First-principles data

[PBEsol ΔSCF on r2SCAN geometries] ZB indium monophosphide, phosphorus–oxygen complex (P(In)–O(P)), charge +3, atom: P with 1 O at 1.52 Å and 3 P at 2.25 Å, part of the defect (remark: such values missed their lab check, which had only other elements; one k-point can split like atoms by about 0.3 eV): core-level P 2p binding-energy shift (relative to the perfect crystal) = 3.76 eV
[PBEsol ΔSCF on r2SCAN geometries] zincblende gallium monophosphide (F4̄3m), hydrogen–oxygen complex (Hᵢ–O(P)), charge +2, atom: P with 4 Ga at 2.31 to 2.42 Å, 2.8 Å from the defect (remark: such values missed their lab check, which had only other elements; one k-point can split like atoms by about 0.3 eV): core-level P 2p binding-energy shift (relative to the perfect crystal) = 0.73 eV